We ran r²SCAN on ScAl7O12 (space group R-3) and found that its modulus of elasticity in shear is 143 GPa and its tensile modulus is 359 GPa. We ran r2SCAN+rVV10 on BaY2PdO5 (space group P4/mbm) and found that its crystal density is 6.75 g/cm³, its E_compound − E_competing phases is -18 meV per atom and its cohesive energy is 6.32 eV/atom. We ran r²SCAN on the (130) surface of ThGe2 (space group Cmcm) and found that its vacuum work function is 3.9 eV. We ran rev-vdW-DF2 on Nb3SbTe3Se2 (space group Cm) and found that its crystal density is 7.10 g/cm³, its E_compound − E_competing phases is 86 meV per atom and its D(EF) is 0.48 per eV per atom. We ran r2SCAN+rVV10 on Nb14C6NTe7Se7 (space group P3) and found that its crystal density is 7.28 g/cm³, its E_compound − E_competing phases is 11 meV per atom, its cohesive energy is 6.01 eV/atom and its D(EF) is 0.30 per eV per atom. We ran r2SCAN+rVV10 on KSiIO6 (space group P312) and found that its net spin moment is 0.0 μB/atom. When Fe12O13 (space group P1) is calculated with r2SCAN+U+rVV10, the crystal density is 5.62 g/cm³. We ran r²SCAN on MgSnO3 (magnesium metastannate) (space group P-31c) and found that its r2SCAN-calculated ε_inf is 3.51. When interstitial H in ZnAu2SiTe4 (space group P-4) is calculated with r2SCAN, against HSE06's band edges (remark: relaxed again to a volume 9% smaller than its try's), the donor level below the CBM is 1.16 eV, the acceptor ionization energy ΔEA from the valence band edge is 0.90 eV, the depth of the defect's deepest level from the nearer band edge is 0.90 eV and the H⁺ interstitial formation energy at the valence band edge is 0.63 eV. When Cs2Sn2O3 (space group I213) is calculated with r²SCAN, the calculated VBM–CBM gap is 1.8 eV. We ran r²SCAN on RbYO2 (space group R-3m) and found that its modulus of elasticity in shear is 52 GPa and its tensile modulus is 130 GPa. When CuSi2P3 (space group Cmc21) is calculated with r²SCAN, the net spin moment is 0.0 μB/atom. We ran r²SCAN on the (01-15) facet of LiTa3Os4 (space group R-3m) and found that its vacuum work function is 4.4 eV. When HfMoB2C (space group P-6m2) is calculated with r²SCAN, the heat of formation is -0.6 eV/atom. We ran r²SCAN on Nb2Ag2Hg7Pb5S4 (space group Pm) and found that its heat of formation is -0.4 eV/atom. We ran r²SCAN on In4SiS8 (space group F-43m) and found that its net spin moment is 0.0 μB/atom.